Crystal & Symmetry & Functional & Formation energy [eV per atom] \\
\hline
Pt4AgZn5 intermetallic & P4/mmm, no. 123 & DFT-PBEsol & -0.47 \\